DFT results

Compound & Space group & System & Theory & γ_surf [J/m^2] \\
\hline
Sc2B3C(1 1 2) surface & Imm2, #44 & - & r2SCAN & 1.87 \\
Ga3Ni3Ge2(11-20) surface & R3m, #160 & no spin & r2SCAN & 1.19 \\